## Li3PS2Se2 (110) surface [#42], t_film = 5.8 Å
HSE06@PBE results
remark: doubtful: the step to a band edge, which was taken from another method's bands, may not hold here
calculated lowest direct bandgap: 3.286 eV

## PbSnO3 [Cmcm], (110) surface, 12.4 Å film
DFT-PBE results
ionisation energy: 5.39 eV

## AlB2N3 (100) surface [#44], t_film = 8.2 Å
DFT-PBE results
E_vac − E_CBM: 3.22 eV

## O4SnTi (100) surface [#65], t_film = 10.0 Å
DFT-HSE06 results
ionisation energy: 8.62 eV